An O atom (bonded to 1 In and 2 Zn at 1.89 to 2.02 Å) in amorphous In-Ga-Zn oxide (In:Ga:Zn = 1:3:6) (defect-free, quenched sample 7) was studied in r2SCAN (remark: such values missed their lab check; a learned potential made the glass), where its oxygen-17 quadrupolar coupling C_Q equals 4.46 MHz and its η (EFG) equals 0.46.
Within r2SCAN, an O atom (bonded to 4 In at 2.07 to 2.38 Å) in amorphous In-Ga mixed oxide with a molar In-to-Ga ratio of 1:1 (defect-free quenched configuration #5) (remark: such values missed their lab check; a learned potential made the glass) is found to have an oxygen-17 quadrupolar coupling C_Q of -2.14 MHz and a η (EFG) of 0.38.
Within r2SCAN, an O atom (bonded to 1 In and 3 Zn at 2.01 to 2.21 Å) in amorphous oxide with a metal composition of In:Ga:Zn = 5:1:6 (defect-free quenched configuration #7) (remark: such values missed their lab check; a learned potential made the glass) is found to have an oxygen-17 quadrupolar coupling C_Q of -1.92 MHz and a η (EFG) of 0.80.
Within r2SCAN, an O atom (neighbours Ga at 1.92 Å (which has 4 O), In at 2.24 Å (5 O), In at 2.24 Å (6 O), In at 2.27 Å (6 O); 1.68 Å from the defect) at an O vacancy with one H 3.7 Å away (charge +1; as H on metal; the missing O was bonded to 3 In and 2 Zn; the metals nearest to the vacant site are Zn at 2.2 Å, In at 2.2 Å, In at 2.3 Å, In at 2.5 Å and Zn at 2.5 Å) in amorphous In-Ga-Zn oxide (In:Ga:Zn = 2:1:3) (remark: such values missed their lab check; a learned potential made the glass) is found to have an oxygen-17 quadrupolar coupling C_Q of 2.62 MHz and a η (EFG) of 0.83.
Within HSE06 on r2SCAN geometries, an O atom (bonded to 2 In and 2 Zn at 1.91 to 2.24 Å) in amorphous In-Ga-Zn oxide (In:Ga:Zn = 3:1:1) (defect-free, quenched sample 8) (remark: such values missed their lab check; a learned potential made the glass) is found to have an oxygen-17 quadrupolar coupling C_Q of 2.49 MHz.
An O atom (neighbours Ga at 1.85 Å (which has 4 O), Ga at 1.92 Å (4 O), In at 2.10 Å (6 O); 2.37 Å from the defect) at interstitial H (charge -1; as H on metal; nearest metals Ga at 1.7 Å, Zn at 1.8 Å, Zn at 2.3 Å, Ga at 2.4 Å and Ga at 3.5 Å) in amorphous oxide with a metal composition of In:Ga:Zn = 1:1:2 was studied in LAK on r2SCAN geometries (remark: such values missed their lab check; a learned potential made the glass; usually not the lowest form at this charge), where its oxygen-17 quadrupolar coupling C_Q equals 4.87 MHz and its η (EFG) equals 0.46.
An O atom (bonded to 2 In and 1 Ga at 1.88 to 2.11 Å) in amorphous In-Ga mixed oxide with a molar In-to-Ga ratio of 3:1 (defect-free quenched configuration #6) was studied in HSE06 on r2SCAN geometries (remark: such values missed their lab check; a learned potential made the glass), where its oxygen-17 quadrupolar coupling C_Q equals 4.56 MHz.
An O atom (neighbours Ga at 1.88 Å (which has 4 O), Ga at 1.90 Å (3 O), Zn at 2.03 Å (4 O), Ga at 2.21 Å (5 O); 2.71 Å from the defect) at interstitial H (charge -1; as H on metal; nearest metals Ga at 1.5 Å, Ga at 2.7 Å, Ga at 2.8 Å, Ga at 3.2 Å and Zn at 3.4 Å) in amorphous Ga-Zn mixed oxide with a molar Ga-to-Zn ratio of 5:1 was studied in HSE06 on r2SCAN geometries (remark: such values missed their lab check; a learned potential made the glass; usually not the lowest form at this charge), where its oxygen-17 quadrupolar coupling C_Q equals -2.62 MHz and its η (EFG) equals 0.86.
An O atom (of a hydroxyl; neighbours In at 2.22 Å (which has 6 O), In at 2.24 Å (7 O), In at 2.35 Å (6 O); H at 0.984 Å; 0.98 Å from the defect) at interstitial H (charge +1; as a hydroxyl; nearest metals Ga at 2.4 Å, In at 2.6 Å, In at 2.7 Å, In at 2.9 Å and Ga at 3.1 Å) in amorphous In-Ga mixed oxide with a molar In-to-Ga ratio of 1:2 was studied in r2SCAN (remark: such values missed their lab check; a learned potential made the glass), where its oxygen-17 quadrupolar coupling C_Q equals -5.35 MHz and its η (EFG) equals 0.57.
Within HSE06 on r2SCAN geometries, an O atom (bonded to 3 Zn; 2.89 Å from the defect) at interstitial H (charge -1; as H on metal; nearest metals Zn at 1.6 Å, Zn at 1.7 Å, Zn at 2.9 Å, Zn at 3.1 Å and Ga at 3.2 Å) in amorphous Ga-Zn mixed oxide with a molar Ga-to-Zn ratio of 1:2 (remark: such values missed their lab check; a learned potential made the glass; usually not the lowest form at this charge) is found to have an oxygen-17 quadrupolar coupling C_Q of 4.82 MHz.
An O atom (bonded to 3 In and 1 Zn; 3.95 Å from the defect) at an O vacancy holding one H (charge -1; as H on metal; the missing O was bonded to 4 In; nearest metals In at 1.9 Å, In at 2.0 Å, In at 2.3 Å, In at 2.9 Å and Zn at 3.7 Å) in amorphous In-Zn oxide (In:Zn = 5:1) was studied in HSE06 on r2SCAN geometries (remark: such values missed their lab check; a learned potential made the glass; it may ionize in a larger cell; metals trap two of the electrons, and in HSE06 such forms are almost never as stable as charge +1), where its oxygen-17 quadrupolar coupling C_Q equals 1.94 MHz.
Within HSE06 on r2SCAN geometries, an O atom (bonded to 2 In and 2 Ga; to 1 In and 2 Ga without the defect; 2.98 Å from the defect) at an O vacancy (charge 0; the missing O was bonded to 3 In; nearest metals In at 1.7 Å, In at 2.0 Å, In at 2.2 Å, In at 3.2 Å and In at 3.3 Å) in amorphous In-Ga mixed oxide with a molar In-to-Ga ratio of 2:1 (remark: such values missed their lab check; a learned potential made the glass) is found to have an oxygen-17 quadrupolar coupling C_Q of 4.86 MHz.